* Cd5 Li6 Sb4 Sn1 (space group No. 1): Meep, on r²SCAN+rVV10 with the gap of HSE06 wire-grid PER at 365 nm 63.5 dB, wire-grid transmission for the passed polarisation at 365 nm 58 %
* Bi3 Ir3 Ti1 Zr2 (space group No. 119): Meep, on r²SCAN with the gap of HSE06 wire-grid PER at 365 nm 48.1 dB, wire-grid transmission for the passed polarisation at 365 nm 60 %
* C3 Re1 W2 (space group No. 187): Meep, on r²SCAN wire-grid PER at 365 nm 58.9 dB, wire-grid transmission for the passed polarisation at 365 nm 58 %
* O11 Ta6 V3 (space group No. 164): Meep, on r²SCAN+U with the gap of HSE06 wire-grid PER at 365 nm 25.1 dB, wire-grid transmission for the passed polarisation at 365 nm 66 %
* orthorhombic tin tungstate, gap: HSE06, wavelength: 365, period: 100, width: 30, height: 150: Meep, on r²SCAN with the gap of HSE06 wire-grid PER at 365 nm 8.2 dB, wire-grid transmission for the passed polarisation at 365 nm 83 %
* AgSi2As3 (space group Cmc21), gap: G0W0, wavelength: 365, period: 100, width: 30, height: 150: Meep, on r²SCAN with the gap of G0W0@r²SCAN wire-grid PER at 365 nm 44.1 dB, wire-grid transmission for the passed polarisation at 365 nm 60 %
* HgCdAs4 (space group C2221), gap: G0W0, wavelength: 365, period: 100, width: 30, height: 150: Meep, on r²SCAN+rVV10 with the gap of G0W0@r²SCAN wire-grid PER at 365 nm 41.1 dB, wire-grid transmission for the passed polarisation at 365 nm 62 %
* O1 Se1 Ti1 (space group No. 198), gap: G0W0, wavelength: 365, period: 100, width: 30, height: 150: Meep, on r²SCAN+U with the gap of G0W0@r²SCAN wire-grid PER at 365 nm 42.3 dB, wire-grid transmission for the passed polarisation at 365 nm 58 %
* Cu1 Ge3 Si1 (space group No. 164), gap: HSE06, wavelength: 365, period: 100, width: 30, height: 150: Meep, on r²SCAN wire-grid PER at 365 nm 43.1 dB, wire-grid transmission for the passed polarisation at 365 nm 61 %
* C1 Ca6 O1 Sb2 (space group No. 225): Meep, on r²SCAN with the gap of HSE06 wire-grid PER at 365 nm 31.4 dB, wire-grid transmission for the passed polarisation at 365 nm 65 %
* Bi1 Co1 Ti1 (space group No. 216), gap: HSE06, wavelength: 365, period: 100, width: 30, height: 150: an index that was given by hand (remark: with an index that was given by hand) wire-grid PER at 365 nm 58.9 dB, wire-grid transmission for the passed polarisation at 365 nm 59 %, Re(ñ) of the film at 365 nm 3.93, Im(ñ) of the film at 365 nm 2.54
* Co1 Ge1 Ni1 Sb1 Zr2 (space group No. 160), gap: G0W0, wavelength: 365, period: 100, width: 30, height: 150: Meep, on r²SCAN with the gap of G0W0@r²SCAN wire-grid PER at 365 nm 48.6 dB, wire-grid transmission for the passed polarisation at 365 nm 59 %